Computed values

When Si1 Ta1 Ti1 (space group I4/mmm) is calculated with r2SCAN meta-GGA, the density of states within about 0.4 eV of the Fermi level is 0.555 states/eV per atom.
When a (110)-oriented film of C5 Ti6 (about 9 Å thick, with niobium in place of the outermost titanium) is calculated with HSE06 hybrid DFT (remark: doubtful), the work function is 2.92 eV.
When Se substituting for Te in Cu2ZnSiS2Te2 (space group C2) (1 in 8) is calculated with BEEF-vdW (remark: doubtful: it includes the strain energy of another functional's geometry), the substitution energy is -0.47 eV.
We ran vdW-DF-C09 on Ca2 Hf1 O4(100) (space group Pbam) (14.2 Å thick film) and found that its electron affinity is 3.00 eV.
We ran r2SCAN meta-GGA on a (100) film of TaGeSb (about 7 Å thick (on the ordered crystal's own axes), with Zr for the outermost Ta) and found that its density of states within about 0.2 eV of the Fermi level is 0.435 states/eV per atom.
When Ag1 Cu3 Ni2 Sn2(11-20) (space group R-3m) (10.7 Å thick film) is calculated with DFT (PBEsol), the density of states within about 0.2 eV of the Fermi level is 0.428 states/eV per atom.
When As replacing Ge (AsGe) in Ge1 Hf1 O4 (space group I4_1/a) (25% As doping) is calculated with AM05, the net spin moment of the cell is 0.999 μB and the largest spin moment on one atom is 0.258 μB.
When the (110) surface of Ag2ClBr (space group I-42d) (4.2 Å film) is calculated with DFT (PBEsol), the electron affinity is 3.83 eV.
When C1 Si2(100) (space group I-4m2) (6.5 Å thick film) is calculated with MS0 (remark: doubtful: it includes the strain energy of another functional's geometry), the surface energy is 1.75 J/m².
When a two-dimensional crystal of H1 S2 Ta1 (space group R3m) (4-layer slab) is calculated with LDA (VWN), the calculated band gap is 1.93 eV.
When Mo1 Ru1 V1(001) (space group P4/nmm) (9.2 Å thick film) is calculated with r2SCAN+SOC, the work function is 3.98 eV.
When a neutral Cs interstitial (Cs_i) in Cs2 Te3 (space group Immm) (35-atom simulation cell, Cs-rich chemical potentials) is calculated with r2SCAN meta-GGA, the defect formation energy is 0.35 eV.
When Lu replacing Pb (LuPb) (3-fold site) in O4 Pb3 (space group P4_2/mbc) (1 of 12 replaced) is calculated with r2SCAN meta-GGA, the substitution energy is -3.82 eV.
When Ti substituting for Zr in HfZrMoZn (space group P4mm) (1 in 8) is calculated with HSE06 hybrid DFT (remark: doubtful: it includes the strain energy of another functional's geometry), the substitution energy is 0.11 eV.
When Au2 Sc1 Y2 (space group P4/mbm) is calculated with r2SCAN+SOC, the density of states within about 0.2 eV of the Fermi level is 1.218 states/eV per atom.
We ran PET-OMat-S (machine-learned potential) on Cu1 Rh1 Ti1 (space group I4mm) and found that its lowest optical phonon at the zone centre (negative if imaginary) is 161.0 cm⁻¹.